DFT results

| Formula | Space group | System | Method | Remark | Result |
|---|---|---|---|---|---|
| Al₃As₂Sb | I4̄m2 | -3% (001) biaxial strain | DFT (r2SCAN) | - | energy relative to the unstrained cell 16.06 meV/atom; mean in-plane stress, positive in tension -3.555 GPa |
| Hg₄STe₃ | Cm | in the Cd₄STe₃ lattice | DFT (r2SCAN) | - | mean distance to the nearest neighbour 2.688 Å; mean distance from the Hg site to its 4 nearest neighbours 2.770 Å |
| CaSn2Se3 | P-3m1 | - | DFT (PBEsol) | - | lowest optical phonon at the zone centre (negative if imaginary) 54.06 cm⁻¹ |
| Co₃Ga₂Ge₂ | Immm | - | r2SCAN+rVV10 | - | energy of formation -0.11 eV per atom |
| Na₂PtIBr₅ | P1 | - | HSE06+D3(BJ) | - | bulk modulus 19 GPa |
| SrAg₅Cd | I4̄m2 | - | DFT (r2SCAN) | - | energy of formation -0.17 eV per atom |
| Ba₂MgF₆ | I4/mmm | - | DFT (r2SCAN) | - | lattice constant a 4.033 Å; lattice constant c 16.39 Å; density 5.145 g/cm³; mean distance to the nearest neighbour 2.242 Å; shortest distance from Ba to its first shell of neighbours 2.593 Å; longest distance from Ba to its first shell of neighbours 3.186 Å |
| LuRhH6 | R-3m | - | PBEsol+SOC | doubtful: it includes the strain energy of another functional's geometry | energy of formation -0.39 eV per atom |
| Ti₄Se₅ | I4/m | - | AM05 | - | density of states within about 0.2 eV of the Fermi level 0.909 states/eV per atom |
| SrPdMnGe₂ | F222 | - | DFT (PBEsol) | - | lattice constant a 6.014 Å; lattice constant b 6.020 Å; lattice constant c 10.51 Å; density 6.881 g/cm³; mean distance to the nearest neighbour 2.650 Å; mean distance from Ge to its 5 nearest neighbours 2.525 Å |
| ZnCuO₂ | P4/mmm | - | rev-vdW-DF2 | - | volume 9.7 Å³ per atom |
| Ti₃Ru₂Zn | P4/mmm | - | optB88-vdW | doubtful: it includes the strain energy of another functional's geometry | energy of formation -0.58 eV per atom |